First-principles data

formula, case, theory, remark, "formation enthalpy change of the defect in charge state -1 with uniaxial loading along [110] to -1% strain, preferred orientation, Fermi energy at the valence-band edge [meV]"
silicon (Si), "Mn_Si, most stable configuration of each charge state", HSE06, it may have changed its form, -124